Calculated properties

OFR2 predicts that Pt3Tl7 (Im-3m) has a calculated band gap of 0.00 eV.
HSE06 gives ordered Ba<sub>0.25</sub>Sr<sub>0.75</sub>PtTe (C2/m, monoclinic) (-0.5% uniaxial strain along [010]) a calculated band gap of 0.00 eV.
HSE12s gives YO<sub>2</sub> (I4<sub>1</sub>/amd, tetragonal) a calculated band gap of 0.00 eV.
PBEsol predicts that Sb (P4/mmm) has a calculated band gap of 0.00 eV. In experiments on Sb (amorphous), the band gap is 0.1 eV.
HSE06 gives UNiCu4 (F-43m) a calculated band gap of 0.54 eV.
r²SCAN gives ScPt<sub>5</sub>Sb (P4/mmm, tetragonal) (at 3 GPa) a calculated band gap of 0.00 eV.
r²SCAN gives NbTa3C2 (C2/m) (-1.5% biaxial strain in the (001) plane) a calculated band gap of 0.00 eV.
HSE06 predicts that Ba<sub>2</sub>InO<sub>3</sub>Br (P4/nmm, tetragonal) has a calculated band gap of 3.25 eV.
PBEsol+SOC predicts that Hf<sub>2</sub>CAs (P6<sub>3</sub>/mmc, hexagonal) (-2% biaxial strain in the (0001) plane) has a calculated band gap of 0.00 eV.
rev-vdW-DF2 gives Ti<sub>2</sub>MoS<sub>2</sub>Se<sub>4</sub> (P3m1, trigonal) a calculated band gap of 0.00 eV.
HSE06@PBE gives Ga<sub>5</sub>AlP<sub>2</sub>As<sub>4</sub> (Pmm2, orthorhombic) (+1.8% shear strain between [010] and [001]) a calculated band gap of 1.84 eV.
r²SCAN gives C20H8Br2Mn2O8S2 (P-1) a calculated band gap of 2.19 eV.
PBEsol gives ScZrN (P-6m2) a calculated band gap of 0.00 eV.
r2SCAN0 gives Y<sub>4</sub>Hf<sub>3</sub>Ge<sub>3</sub>O<sub>18</sub> (Cm, monoclinic) a calculated band gap of 6.59 eV.
GW (G0W0 from HSE06) predicts that Ag<sub>2</sub>HgGeS<sub>4</sub> (I-42m, tetragonal) has a calculated band gap of 1.42 eV.
PBEsol+DMFT predicts that Fe<sub>2</sub>Co (P-3m1, trigonal) (+2.4% biaxial strain in the (0001) plane, other dimensions held) has a calculated band gap of 0.00 eV.
r²SCAN predicts that CrPtAl (P6<sub>3</sub>/mmc, hexagonal) (remark: not the ground state) has a calculated band gap of 0.00 eV.
DD-r2SCANH predicts that Mg<sub>2</sub>YSbO<sub>6</sub> (R3, rhombohedral) has a calculated band gap of 6.67 eV.
HSE06 predicts that Ni<sub>3</sub>Ag<sub>2</sub>Cu<sub>2</sub> (C2/m, monoclinic) (on the lattice of Pd3Ag2Cu2) has a calculated band gap of 0.00 eV.
HSE06 gives ZnGa<sub>2</sub>Se<sub>4</sub> (Fd-3m, cubic) (-3% uniaxial strain along [110]) a calculated band gap of 1.26 eV. Experimentally, unstrained ZnGa2Se4 (phase not stated) has a band gap of 2.2 eV (298 K, approximate; structure uncertain).
SCAN predicts that Ba<sub>2</sub>MgSeO<sub>6</sub> (Fm-3m, cubic) has a calculated band gap of 1.35 eV.
TASK predicts that CaBeAsH (P3m1, trigonal) has a calculated band gap of 2.27 eV.
HSE06@PBE gives RbCNS (Pbcm, orthorhombic) a calculated band gap of 5.27 eV.
vdW-DF3-opt1 gives SnS (Imm2) a calculated band gap of 0.00 eV. When SnS (orthorhombic, Pnma) is measured, the band gap is 1.1 eV (approximate).
r²SCAN gives MnTiH<sub>6</sub> (R-3m, rhombohedral) a calculated band gap of 0.00 eV.
HSE06 gives KMgBiI6 (P312) (+1.5% biaxial strain in the (0001) plane, other dimensions held) a calculated band gap of 3.62 eV.
HSE06 gives Cu2PbTe3 (Imm2) (on the lattice of Cu2SnTe3) a calculated band gap of 0.00 eV.
HSE06 gives LaAuZn (Pnma, orthorhombic) a calculated band gap of 0.00 eV.
PBEsol gives infinite-layer SrCuO<sub>2</sub> (+1.5% uniaxial strain along [001], other dimensions held) a calculated band gap of 0.00 eV. As measured, unstrained SrCuO2 (phase not stated) has an optical gap of 1.8 eV (charge-transfer gap).
HSE06+D3(BJ) gives TaSe5 (Cmcm) (-1% biaxial strain in the (100) plane) a calculated band gap of 0.00 eV.
mBEEF predicts that MgAu2Ga (Fm-3m) (+0.8% biaxial strain in the (001) plane) has a calculated band gap of 0.00 eV.
HSE06+D3 gives C<sub>8</sub>H<sub>4</sub>N<sub>2</sub> (P2<sub>1</sub>/c, monoclinic) (at 0.5 GPa) a calculated band gap of 4.24 eV.